Task: estimate the r2SCAN0 result for Ca₈F₄₈GePt₇ (R-3).
Answer: formation energy -2.77 eV per atom

Q: What does r2SCAN+rVV10 give for Y7SbS5 (Cmcm)?
A: The formation energy is -2.00 eV per atom.

Q: What does DFT-r2SCAN give for Li₁₁Nb₁₂O₃₆ (P1)?
A: The formation energy is -2.75 eV per atom.

Q: What does r2SCAN+U give for Li₇Ni₅O₂₄V₆ (P-1)?
A: The formation energy is -2.14 eV per atom.

Q: What does r2SCAN+rVV10 give for BeCdP₄Sn₂ (I-4)?
A: The formation energy is -0.21 eV per atom.

Q: What does r2SCAN+rVV10 give for In6SnBr8 (R-3)?
A: The formation energy is -0.71 eV per atom.

Task: estimate the DFT-PBEsol result for Y3Au (Pnma).
Answer: formation energy -0.47 eV per atom

Q: What does DFT-r2SCAN give for B₄HfTi (P6/mmm)?
A: The formation energy is -1.08 eV per atom.

Task: estimate the DFT-r2SCAN result for MgZn (Pmma).
Answer: formation energy -0.08 eV per atom
Measurements on MgZn (phase not stated) find a formation enthalpy of -4 kcal/mol, or -0.0867 eV/atom (298 K).

Task: estimate the DFT-r2SCAN result for RbTiTaO5 (Pnma).
Answer: formation energy -3.06 eV per atom

Task: estimate the r2SCAN+rVV10 result for AcCClN₂ (P2₁/m).
Answer: formation energy -1.57 eV per atom

Task: estimate the DFT-r2SCAN result for C₁₆Nb₈Ta₇Te (P-1) (NSP calculation).
Answer: formation energy -0.44 eV per atom

Q: What does DFT-HSE06 give for BaO₄SiZn (P6₃)?
A: The formation energy is -2.67 eV per atom.

Task: estimate the DFT-r2SCAN result for CHf₅Sb₃ (P6₃/mcm).
Answer: formation energy -0.67 eV per atom

Q: What does r2SCAN+rVV10 give for As₂Rh (P2₁/c)?
A: The formation energy is -0.58 eV per atom.

Task: estimate the r2SCAN+rVV10 result for Sc2BiS (R-3m).
Answer: formation energy -1.43 eV per atom

Task: estimate the DFT-r2SCAN result for GaMg₃N (Pm-3m).
Answer: formation energy -0.46 eV per atom

Task: estimate the r2SCAN+rVV10 result for chalcopyrite CdSb₂Sn.
Answer: formation energy -0.06 eV per atom

Task: estimate the DFT-r2SCAN result for AsTe₃V₃ (P6₃/m).
Answer: formation energy -0.56 eV per atom

Task: estimate the HSEsol result for Rb16K7TlRh8Cl48 (P-3m1).
Answer: formation energy -1.64 eV per atom

Task: estimate the DFT-r2SCAN result for Ag₄Te₄Tl₅ (I4/m).
Answer: formation energy -0.23 eV per atom

Q: What does r2SCANh give for CrF₄Na₂ (P2₁/c)?
A: The formation energy is -2.95 eV per atom.

Q: What does DFT-r2SCAN give for Se₄Tl₃V (I-43m)?
A: The formation energy is -0.66 eV per atom.

Task: estimate the DFT-r2SCAN result for CdKP (P4/nmm).
Answer: formation energy -0.48 eV per atom